Computed values

r2SCAN+rVV10 run on a-HfO2 with an OH site density of 6.7 sites/nm², reaction O-H* + ZrCp(NMe2)3 → O-Zr(C5H5)(NMe2)2* + HNMe2 (ZrCp(NMe2)3 = (cyclopentadienyl)tris(dimethylamido)zirconium) at a full inhibitor layer of butanethiol (bound by BuSH + OH* → C4H9S* + H2O; 3.3 per nm²), 1.19 nm² of surface per supercell (remark: not checked against measurements; a surface atom is drawn up, over an unknown barrier; one patch of a glass that a learned potential made) finished: ΔEr for forming the adsorbed products from the non-interacting reactants = -0.18 eV, reaction energy between isolated reactants and isolated products = 0.17 eV
transition-state theory on r2SCAN+rVV10 run on a-SiO2 with an OH site density of 4.1 sites/nm², Co(CO)3(NO) adsorbed on a full inhibitor layer of (dimethylamino)trimethylsilane (bound by SiMe3(NMe2) + H* → SiC3H9* + C2H7N; 2.8 per nm²), less one molecule per cell,, 1.45 nm² of surface per supercell (remark: not checked against measurements; one patch of a glass that a learned potential made; the slab has a lower form; with estimated vibrations) finished: activation energy for molecular desorption from the Arrhenius equation at 250 °C = 0.50 eV, log10 of the prefactor of molecular desorption in s⁻¹ at 250 °C = 16.8, log10 k_des (k_des in s⁻¹) for desorption of the intact molecule at 150 °C = 10.8, log10 k_des (k_des in s⁻¹) for desorption of the intact molecule at 250 °C = 12.0, log10 k_des (k_des in s⁻¹) for desorption of the intact molecule at 350 °C = 12.7
transition-state theory on optB88-vdW//r2SCAN+rVV10 run on TiN (100), bare, reaction [C2H5O]* + Mo(CO)6 → [C2H5O]Mo(CO)5* + CO at a full inhibitor layer of ethanol (bound by EtOH → C2H5O* + ½ H2; 6.7 per nm²), 1.78 nm² slab cell, gas phase at 10 Pa (remark: not checked against measurements; from a constrained structure, not a true saddle; its electronic state is in doubt; the final products' energy is unknown; with estimated vibrations) finished: log10(net TOF / s⁻¹) at 150 °C, without competing reactions = -49.4, log10(net TOF / s⁻¹) at 250 °C, without competing reactions = -40.3, log10(net TOF / s⁻¹) at 350 °C, without competing reactions = -34.1
transition-state theory on r2SCAN+rVV10 run on clean NiSi(010) (Pnma setting, b the shortest axis), tetrakis(dimethylamido)hafnium adsorbed on a full inhibitor layer of aniline (bound by aniline → C6H6N* + H*; 2.7 per nm²), 1.13 nm² of surface per supercell (remark: not checked against measurements; the slab has a lower form; with estimated vibrations) finished: activation energy for molecular desorption from the Arrhenius equation at 250 °C = 0.95 eV, log10 of the prefactor of molecular desorption in s⁻¹ at 250 °C = 19.1, log10 k_des (k_des in s⁻¹) for desorption of the intact molecule at 150 °C = 7.8, log10 k_des (k_des in s⁻¹) for desorption of the intact molecule at 250 °C = 10.0, log10 k_des (k_des in s⁻¹) for desorption of the intact molecule at 350 °C = 11.4
optB88-vdW//r2SCAN+rVV10 run on (OH + H)/Si(100)-(2×1) (1 OH and 1 H per dimer, all OH on the same side of the row), MoOCl4 adsorbed, 1.18 nm² of surface per supercell (remark: not checked against measurements; an electron probably moves on adsorption) finished: energy of molecular adsorption, with negative values meaning bound = -1.32 eV
r2SCAN+rVV10 run on pristine W(110), MoOF4 adsorbed on a full inhibitor layer of aniline (bound by aniline → C6H6N* + ½ H2; 2.7 per nm²), less one molecule per cell,, 1.48 nm² of surface per supercell finished: shortest oxygen–tungsten distance, from the molecule to the surface = 2.04 angstrom, shortest molybdenum–tungsten distance, from the molecule to the surface = 2.64 angstrom, height of the precursor Mo atom above the topmost heavy atom of the undisturbed layer = -0.3 angstrom, net QTAIM (Bader) charge of the adsorbed species = -1.98 e
r2SCAN+rVV10 run on pristine Mo(110), bis(cyclopentadienyl)cobalt adsorbed, 1.12 nm² of surface per supercell (remark: crowded by its periodic images; the adsorbed molecule has a nearly broken bond) finished: change in the surface-normal dipole moment per cell on adsorption, positive if its positive end is on the vacuum side = 0.63 e Å, work function change upon adsorption = -1.06 eV, zero-point energy (ZPE) contribution to the adsorption energy = -0.15 eV, harmonic-limit adsorption entropy at 250 °C, 1 bar = -233 J/(mol K)
r2SCAN+rVV10 run on bare amorphous Al2O3 surface, reaction [C6H5N]H* + Ru(EtCp)2 → [C6H5N]Ru(EtCp)* + EtCpH (Ru(EtCp)2 = bis(ethylcyclopentadienyl)ruthenium) at a full inhibitor layer of aniline (bound by aniline → C6H6N* + H*; 2.7 per nm²), less one molecule per cell,, 1.11 nm² of surface per supercell (remark: one patch of a glass that a learned potential made) finished: H–C distance of the forming or breaking bond in the activated complex = 1.36 angstrom, Ru–N distance of the forming or breaking bond in the activated complex = 2.26 angstrom, N–H distance of the forming or breaking bond in the activated complex = 1.39 angstrom, rTS(Ru–C), shortest of 5 reacting contacts = 2.13 angstrom, reacting Ru-C distance at the transition state, longest of 5 = 3.17 angstrom
transition-state theory on rev-vdW-DF2//r2SCAN+rVV10 run on bare Ru(0001), reaction RuCpEt(CO)2 → Ru(C5H5)Et(CO)* + CO* (RuCpEt(CO)2 = dicarbonyl(cyclopentadienyl)(ethyl)ruthenium) at a full inhibitor layer of butanethiol (bound by BuSH → C4H9S* + ½ H2; 5.7 per nm²), less one molecule per cell,, 1.57 nm² cell, gas at 10 Pa (remark: not checked against measurements; from a constrained structure, not a true saddle; the inhibitors move aside, over an unknown barrier; the top may be a constrained point on the way into the layer; with estimated vibrations) finished: log10(net TOF / s⁻¹) at 150 °C, without competing reactions = -16.5, log10(net TOF / s⁻¹) at 250 °C, without competing reactions = -13.8
transition-state theory on HSE06-D3(BJ)//r2SCAN+rVV10 run on hydroxyl-covered hexagonal La2O3(0001) (OH coverage 10.0 nm⁻²), reaction O-H* + Hf(NMe2)4 → O-Hf(NMe2)3* + HNMe2 (Hf(NMe2)4 = tetrakis(dimethylamido)hafnium) at a full inhibitor layer of aniline (bound by aniline + OH* → C6H6N* + H2O; 3.3 per nm²), 1.20 nm² slab cell, gas phase at 10 Pa (remark: not checked against measurements; a higher saddle may lie on the way; a product has no bond to the surface, and might desorb; a surface atom is drawn up, over an unknown barrier; an unconfirmed saddle; the separated products may be too high; the slab has a lower form; the surface has many forms, and lower ones may exist; with estimated vibrations) finished: log10(net TOF / s⁻¹) at 150 °C, without competing reactions = -24.8, log10(net TOF / s⁻¹) at 250 °C, without competing reactions = -21.3, log10(net TOF / s⁻¹) at 350 °C, without competing reactions = -19.1
transition-state theory on optB88-vdW//r2SCAN+rVV10 run on OH-terminated disordered RuO2 layer on Ru(0001) at 3.8 OH/nm², modelling native ruthenium oxide, tricarbonyl(trimethylenemethane)ruthenium adsorbed on a full inhibitor layer of acetylacetone (enol) (bound by Hacac + OH* → C5H7O2* + H2O; 2.5 per nm²), 1.57 nm² of surface per supercell (remark: not checked against measurements; its electronic state is in doubt; one patch of a glass that a learned potential made; with estimated vibrations) finished: activation energy for molecular desorption from the Arrhenius equation at 250 °C = 1.05 eV, log10 k_des (k_des in s⁻¹) for desorption of the intact molecule at 150 °C = 5.0, log10 k_des (k_des in s⁻¹) for desorption of the intact molecule at 250 °C = 7.4, log10 k_des (k_des in s⁻¹) for desorption of the intact molecule at 350 °C = 9.0
optB88-vdW//r2SCAN+rVV10 run on pristine Cu(111), reaction Ru(tmm)(CO)3 → Ru(tmm)(CO)2* + CO* (Ru(tmm)(CO)3 = tricarbonyl(trimethylenemethane)ruthenium) at a full inhibitor layer of (dimethylamino)dimethyl(octyl)silane (bound by SiMe2(nOct)(NMe2) → SiC12H28N* + ½ H2; 1.3 per nm²), 1.48 nm² of surface per supercell (remark: not checked against measurements; the inhibitors move aside, over an unknown barrier; the top may be a constrained point on the way into the layer) finished: ETS relative to the separated reactants = 0.34 eV, TS energy on the inhibited surface relative to that on the uninhibited surface, each at its best site = 0.38 eV
rev-vdW-DF2//r2SCAN+rVV10 run on hydroxylated monoclinic ZrO2(-111), with 4.5 bridging OH per nm², carrying the product of O-H* + Ru(EtCp)(NC4H4) → O-Ru(EtCp)* + pyrrole, H2 adsorbed, 1.33 nm² of surface per supercell (remark: not checked against measurements; the precursor's own reaction is doubtful) finished: energy of molecular adsorption, with negative values meaning bound = -0.17 eV
transition-state theory on r2SCAN+rVV10 run on bare CoSi2(111), ending in a Si-Co-Si trilayer, reaction Hf(NMe2)4 → C8H23HfN4* + H* (by C-H scission; Hf(NMe2)4 = tetrakis(dimethylamido)hafnium) at a full inhibitor layer of butanethiol (bound by BuSH → C4H9S* + H*; 3.6 per nm²), less one molecule per cell,, 1.10 nm² cell, gas at 10 Pa (remark: not checked against measurements; other bonds change too; with estimated vibrations) finished: log kb (base 10, backward reaction, s⁻¹) at 250 °C = 7.4
rev-vdW-DF2//r2SCAN+rVV10 run on Mo(cht)(CO)3-dosed a-Ta2O5, 4.7 OH/nm², i.e. Mo(cht)(CO)3 → Mo(cht)(CO)2* + CO, reaction Mo(cht)(CO)2* + H2 → Mo(cht)(CO)2(H2) (which leaves the surface), 1.27 nm² of surface per supercell (remark: not checked against measurements; one patch of a glass that a learned potential made; the slab has a lower form) finished: ΔE‡ (from the adsorbed state) = 0.78 eV, ETS relative to the separated reactants = 0.68 eV, ΔEr for forming the adsorbed products from the non-interacting reactants = 0.31 eV, reaction energy between isolated reactants and isolated products = 1.33 eV, by-product desorption energy = 1.01 eV
optB88-vdW//r2SCAN+rVV10 run on Cu2O(100) with 5.6 bridging OH per nm² (a model of copper's native oxide), reaction O-H* + HfCl4 → O-HfCl3* + HCl at a full inhibitor layer of 3-hexyne (bound by hexyne + H* → C6H11*; 2.8 per nm²), 1.43 nm² cell (remark: not checked against measurements; a higher saddle may lie on the way; an unconfirmed saddle) finished: ETS relative to the separated reactants = -0.26 eV, ΔE‡ (from the adsorbed state) = 0.80 eV, TS energy on the inhibited surface relative to that on the uninhibited surface, each at its best site = 0.42 eV